Computed values

r2SCAN+rVV10 shifted to the HSE06 gap run on barium bismuth aluminum selenide Ba2BiAlSe5 [Cmc2_1] finished: calculated energy difference ΔE (absorption onset minus band gap) = 0.28 eV, absorption threshold for vertical transitions at α = 10 μm⁻¹ = 3.13 eV, α_dir(589 nm) = 0.00 per μm, limiting efficiency of a 0.5-micrometre-thick solar cell based on the direct absorption spectrum = 8.8 %
r2SCAN shifted to the HSE06 gap with spin–orbit coupling run on rubidium strontium protactinium telluride Rb3Sr2PaTe6 [C2/m] finished: calculated energy difference ΔE (absorption onset minus band gap) = 0.02 eV, absorption threshold for vertical transitions at α = 10 μm⁻¹ = 2.50 eV, α_dir(589 nm) = 0.00 per μm, limiting efficiency of a 0.5-micrometre-thick solar cell based on the direct absorption spectrum = 18.5 %
r2SCAN shifted to the HSE06 gap run on lithium dysprosium scandium selenide Li4DySc3Se8 [R-3m] (remark: 4f levels left out) finished: calculated energy difference ΔE (absorption onset minus band gap) = 0.85 eV, absorption threshold for vertical transitions at α = 10 μm⁻¹ = 3.07 eV, α_dir(589 nm) = 0.0072 per μm, limiting efficiency of a 0.5-micrometre-thick solar cell based on the direct absorption spectrum = 5.2 %
r2SCAN shifted to the HSE06 gap run on Ba2HgB2S6 [C2/m] finished: calculated energy difference ΔE (absorption onset minus band gap) = 0.70 eV, absorption threshold for vertical transitions at α = 10 μm⁻¹ = 2.85 eV, α_dir(589 nm) = 3.0 per μm, limiting efficiency of a 0.5-micrometre-thick solar cell based on the direct absorption spectrum = 16.9 %
r2SCAN shifted to the HSE06 gap run on silver scandium sulfide AgScS2 [R-3m] finished: calculated energy difference ΔE (absorption onset minus band gap) = 0.54 eV, absorption threshold for vertical transitions at α = 10 μm⁻¹ = 3.22 eV, α_dir(589 nm) = 0.00 per μm, limiting efficiency of a 0.5-micrometre-thick solar cell based on the direct absorption spectrum = 3.8 %
r2SCAN+rVV10 shifted to the HSE06 gap run on AgCrP2S6 [P2/c] finished: calculated energy difference ΔE (absorption onset minus band gap) = 0.13 eV, absorption threshold for vertical transitions at α = 10 μm⁻¹ = 2.45 eV, α_dir(589 nm) = 0.00 per μm, limiting efficiency of a 0.5-micrometre-thick solar cell based on the direct absorption spectrum = 14.3 %
r2SCAN+U shifted to the HSE06 gap run on Mn5Ti(PO4)6 [P1] finished: calculated energy difference ΔE (absorption onset minus band gap) = 0.14 eV, absorption threshold for vertical transitions at α = 10 μm⁻¹ = 2.27 eV, α_dir(589 nm) = 3.6 per μm, limiting efficiency of a 0.5-micrometre-thick solar cell based on the direct absorption spectrum = 20.2 %
r2SCAN shifted to the HSE06 gap with spin–orbit coupling run on LaTeCl [P4/nmm] finished: calculated energy difference ΔE (absorption onset minus band gap) = 0.68 eV, absorption threshold for vertical transitions at α = 10 μm⁻¹ = 2.60 eV, α_dir(589 nm) = 2.7 per μm, limiting efficiency of a 0.5-micrometre-thick solar cell based on the direct absorption spectrum = 16.8 %